Computed values

[transition-state theory on r2SCAN+rVV10] bare In0.5Ga0.5As(110), etch step *GaBr2 + HBr(g) → *GaBr2-Br + H (on 1 As), where Br is shared with In (HBr splitting its H-Br bond; once the site has reacted with 2 HBr), 1.46 nm² cell (remark: not checked against measurements; the alloy is an ordered stand-in; the molecule first splits at other atoms): log10 of the rate of crossing the barrier in s⁻¹ (from the gas at 1 Torr, per free site, 600 °C) = 4.6, log10 of the rate constant of crossing the barrier in s⁻¹ (from an intermediate, 25 °C) = -5.0, log10 of the rate constant of crossing the barrier in s⁻¹ (from an intermediate, 250 °C) = 2.6, log10 of the rate constant of crossing the barrier in s⁻¹ (from an intermediate, 600 °C) = 6.7
[DFT-PBEsol] a 4-atom Nb cluster on bare tetragonal W2N(001), of the β-Mo2N type, lowest flat-lying form (remark: the surface is metastable, as it has a lower form): shortest Nb-Nb distance within the cluster = 2.66 Å, shortest distance to a surface N atom = 2.03 Å, net Bader charge on the cluster = 1.35 e, net Hirshfeld spin moment on the cluster = 0.0 μB, adhesion energy against the free cluster frozen in this shape (positive if bound) = 16.15 eV
[RPBE//r2SCAN+rVV10] β-ZrF4(-111) slab, ligand transfer F* + Zn(C2H5)2 → C2H5* + ZnF(C2H5), which hands C2H5 to a top Zr atom (originally bonded to 6 F), 1.80 nm² surface cell (remark: not checked against measurements; the product has a lower form): reaction energy (from the separated reactants to the separated products) = 1.73 eV, desorption energy of the gaseous product = 0.58 eV
[DFT (r2SCAN)] polar Pca2₁ HfO2 containing Er on 6.25% of cation sites together with compensating O-site vacancies on 1.56% of O sites, (001) film, -2% biaxial strain, Hf30Er2O63 SQS cell, homogeneous polarization switching with polar and spacer layers interchanged (remark: not checked against measurements): switching barrier = 70.8 meV per formula unit, energy of the reversed state relative to the start, with the dopants left in place = 21.0 meV per formula unit, spontaneous polarization (half the charge switched along c) = 53.8 μC/cm²
[ωB97M-V/SMD//B3LYP-D4] splitting of Si(OH)3-OH at its Si-O bond by HF2⁻ dissolved in water, explicit solvation by 6 further H2O, 1 mol dm⁻³ etchant, by an associative mechanism (remark: this method missed its lab check; the change with temperature is unreliable): Gibbs energy barrier at 80 °C (largest rise from the reactants or any minimum reached first) = 64.3 kJ/mol, log10 of the Eyring rate per bond in s⁻¹ (80 °C, 1 mol/L of etchant) = 3.4
[DFT (r2SCAN)] In-Ga-Zn oxide (amorphous, 3:1:2 metal atomic ratio), Ga atom (bonded to 4 O; 3.38 Å from the defect) at interstitial H (charge -1; as a hydroxyl; nearest metals Zn at 2.4 Å, Zn at 2.5 Å, Ga at 2.9 Å, Ga at 3.2 Å and In at 3.3 Å) (remark: not checked against measurements; a learned potential made the glass; it may ionize in a larger cell; metals trap two of the electrons, and in HSE06 such forms are almost never as stable as charge +1; includes a lasting rearrangement of the glass; without the cell's charged background, about 0.2 eV higher per unit of positive charge; with the core hole its sign may differ): initial-state Ga 1s binding-energy shift (relative to its element's mean in the defect-free film) = -0.18 eV, initial-state Ga 1s binding-energy shift (relative to the same atom without the defect) = -0.18 eV
[r2SCAN+rVV10] hydroxylated (001) face of monoclinic-phase HfO2 bearing 7.6 bridging OH groups per square nanometer, N atom (bonded to 2 H and N, and to Hf of the surface) of intact adsorbed N2H4, surface concentration Γ = 0.95 nm⁻²: bond length N-H = 1.02 Å, bond length N-N = 1.44 Å, bond length N-Hf (to the surface) = 2.47 Å, height above the adsorbate-free surface's top heavy atom = 0.9 Å
[HISS] O_i near the SiO2/Si3N4 interface, 1.4 Å inside a-Si3N4 from interface 2, Si coordination number 2 (q = +2) and 2 (q = -2) (remark: one site in one model; its depth differs with its charge; the same calculation in HSE06 missed its lab check): effective correlation energy U (charge -1) = -1.84 eV